First-principles data

wurtzite-type AlN with calcium substituted on 16.7% and hafnium on 16.7% of the cation sites, (0001) film, -3% epitaxial strain, one Al32Ca8Hf8N48 SQS supercell, single-domain state by r2SCAN+rVV10 => clamped-ion contribution to the piezoelectric constant e33 -0.66 C/m2, e33, ionic part 1.71 C/m2, C33 at fixed internal atomic coordinates 415 GPa
Y-doped wurtzite AlN with Y on 33.3% of cation sites, (0001) film, 0% epitaxial strain, one Al32Y16N48 SQS supercell, single-domain state by r2SCAN+rVV10 => clamped-ion contribution to the piezoelectric constant e33 -0.52 C/m2, e33, ionic part 2.62 C/m2, C33 at fixed internal atomic coordinates 354 GPa
HfO2:Sr (Pca2₁, 3.12% cation-site substitution, 1.56% of O sites vacant for charge balance), (001)-oriented film, ε = -3% (biaxial), one Hf31SrO63 special quasirandom structure, monodomain, x1 along the long cell axis, x3 along P referenced to fluorite by r2SCAN+rVV10 (remark: functionals disagree widely) => clamped-ion contribution to the piezoelectric constant e33 0.63 C/m2, e33, ionic part -1.25 C/m2
polar orthorhombic Hf0.5Zr0.5O2 with Ce substituting for 6.25% of the cations, (001)-oriented film, ε = +1% (biaxial), one Hf15Zr15Ce2O64 special quasirandom structure, monodomain, x1 along the long cell axis, x3 along P referenced to fluorite by r2SCAN+rVV10 => clamped-ion contribution to the piezoelectric constant e33 0.62 C/m2, e33, ionic part -2.53 C/m2, C33 at fixed internal atomic coordinates 421 GPa
Hf0.5Zr0.5O2:Mg (Pca2₁, 3.12% cation-site substitution, 1.56% of O sites vacant for charge balance), (001)-oriented film, ε = 0% (biaxial), one Zr16Hf15MgO63 special quasirandom structure, monodomain, x1 along the long cell axis, x3 along P referenced to fluorite by r2SCAN+rVV10 => clamped-ion contribution to the piezoelectric constant e33 0.60 C/m2, e33, ionic part -1.94 C/m2, C33 at fixed internal atomic coordinates 433 GPa
lanthanum-doped wurtzite AlN, 16.7% of cation sites, column-ordered along the c direction, Al40La8N48 supercell, zero stress, monodomain by r2SCAN+rVV10 => clamped-ion contribution to the piezoelectric constant e33 -0.58 C/m2, e33, ionic part 1.48 C/m2, C33 at fixed internal atomic coordinates 432 GPa
wurtzite AlN with Nd on 8.33% of the cation sites, stress-free, one quasi-random Al44Nd4N48 cell, single domain by r2SCAN+rVV10 => clamped-ion contribution to the piezoelectric constant e33 -0.51 C/m2, e33, ionic part 2.03 C/m2, C33 at fixed internal atomic coordinates 436 GPa
wurtzite-type Zn0.67Mg0.33O containing Al at 12.5% of cation sites and charge-balancing cation vacancies at 6.25% of cation sites, unstressed single-domain crystal, disorder represented by a single Zn23Mg16Al6O48 quasirandom cell by r2SCAN+rVV10 => clamped-ion contribution to the piezoelectric constant e33 -0.37 C/m2, e33, ionic part 2.01 C/m2, C33 at fixed internal atomic coordinates 295 GPa